At the PBE0-D3(BJ)//ωB97X-D3(BJ) level, the gas-phase reaction HfCpCl3 + Si(CH3)(OSiH3)3 → Hf(CH3)CpCl2 + SiCl(OSiH3)3 (second reactant: a molecular model of a methyl; surface modeled: a low-k organosilicate) (remark: not checked against measurements; another of the model's groups binds in the highest saddle, which may lie too low) shows a ΔH‡(298 K) relative to separated reactants on the singlet surface of 153.8 kJ mol⁻¹.
At the PBE0-D3(BJ) level, the gas-phase reaction RhHF2 → RhF + HF (remark: not checked against measurements; the saddle lies below the separated products) shows a ΔH‡_298K for a single step of 77.2 kJ mol⁻¹ and an entropy change from reactants to transition state at 298 K and 1 bar, one step of 3 J/(mol K).